[one-shot HSE06 on r²SCAN+rVV10 orbitals and geometries] polar o-phase (Pca21) HfO2 (100) film with 6 layers of metal ions and vacuum on both sides, polar direction c, 3 O → 2 N exchanges at a density of 1 per 25 Å² on each side (remark: not checked against measurements; the k-mesh can miss a band edge): E_vac − E_VBM averaged over both surfaces = 6.81 eV, χ (mean of both faces) = 2.55 eV, computed Eg (counting any surface states) = 4.26 eV
[r²SCAN+rVV10] polar o-phase (Pca21) ZrO2 (011) film with 8 layers of metal ions and vacuum on both sides, biaxially strained by -3%, positive and negative faces capped with OH⁻ and H⁺ respectively, 1 of each per 36 Å² cell, polar axis [001] (remark: the same calculation in HSE06 missed its lab check; it may have no barrier to the lower form; sensitive to the arrangement of H; only metastable; the k-mesh can miss a band edge): ionization energy from the bulk VBM at the positive polar surface = 7.26 eV, ionisation potential from the bulk valence band maximum at the negatively polarised face = 6.23 eV
[one-shot HSE06 on r²SCAN+rVV10 orbitals and geometries] a free-standing (111) film of 5 cation layers cut from polar orthorhombic (Pca21) Hf0.5Zr0.5O2, polar axis c, Hf and Zr in alternate planes, 1×2 cell, with 1 × (F⁻ added on the positive face and O replaced by F on the negative face) per 91 Å² cell (remark: this method missed its lab check; the k-mesh can miss a band edge): ionization energy from the bulk VBM at the positive polar surface = 7.92 eV, ionisation potential from the bulk valence band maximum at the negatively polarised face = 8.49 eV